Computed values

Q: What does r2SCAN give for Sn3Ti2O10 (space group Cmm2, No. 35)?
A: The energy of a vacancy of O in a face is 1.94 eV.

Task: estimate the r2SCAN result for Ba4B11O20F (space group Cmc21).
Answer: magnetic moment 0.0 μB per atom

Task: estimate the r2SCAN result for a (001)-oriented surface of PtTi2ScN (space group I4/mcm, No. 140).
Answer: surface energy 2.0 J/m²

Task: estimate the r2SCAN result for GaPd12Mn3 (space group P4/mmm, No. 123) (remark: the magnetic order is undecided).
Answer: largest atomic moment 4.19 μB, magnetisation 0.73 T, size of the spin polarisation at Fermi level 26 % and lead of parallel spins over the best other order 4 meV per magnetic atom

Q: What does r²SCAN+rVV10 give for CdHg4Te5 (space group I-4m2, No. 119)?
A: The density is 7.43 g/cm³, the energy above competing phases is 2 meV/atom, the cohesive energy is 1.91 eV/atom and the states at Fermi level is 0.00 per eV per atom.

Task: estimate the r2SCAN result for a (111)-oriented surface of L12 Cu3Pt.
Answer: adsorption energy of H2O by r2SCAN -0.34 eV, adsorption energy of NH3 by r2SCAN -0.80 eV and adsorption energy of H2O less that of NH3 by r2SCAN 0.453 eV

Q: What does r2SCAN give for the neutral Va(N) defect in In2Y6N (space group Fm-3m, No. 225) (N-rich limit)?
A: The formation energy is 4.0 eV.

Task: estimate the r2SCAN result for a (110)-oriented surface of Bi3Sr5O12 (space group P-1, No. 2).
Answer: work function 3.9 eV